Crystal & Symmetry & Case & Functional & Remark & Workfunction [eV] \\
\hline
Mn₃Ir(0001) slab & P6₃/mmc, hexagonal & t_film = 4.0 Å & r2SCAN meta-GGA & doubtful & 5.10 \\